Simulation summary

| compound | space group | case | method | remark | result |
|---|---|---|---|---|---|
| Si | - | rhodium interstitial (Rh<sub>i</sub>), charge -1, atom: Rh with 10 Si at 2.37 to 3.00 Å, part of the defect | PBEsol ΔSCF on r²SCAN geometries | such values missed their lab check, which had only other elements; one k-point can split like atoms by about 0.3 eV; less sure, as charge may have moved towards the hole | core-level Rh 3d binding-energy shift (relative to Rh on Si's site at charge -1) -0.55 eV |
| monoclinic HfO<sub>2</sub> | P2<sub>1</sub>/c, No. 14 | rhodium-for-hafnium substitution (Rh<sub>Hf</sub>), charge -3, atom: Rh with 4 O at 1.99 to 2.10 Å and 1 Hf at 2.70 Å, part of the defect | HSE06 ΔSCF on r²SCAN geometries | such values missed their lab check, which had only other elements | core-level Rh 3d binding-energy shift (relative to Rh on Hf's site at charge -1) -3.75 eV |